Compound & Space group & Theory & Remark & Energy of mixing from ZnIn3PTe4 and ZnIn3PSe4 in the P1 structure [meV/atom] \\
\hline
In3 P1 Se3 Te1 Zn1 & P1, No. 1 & DFT (LDA) & doubtful: it includes the strain energy of another functional's geometry & 4.725 \\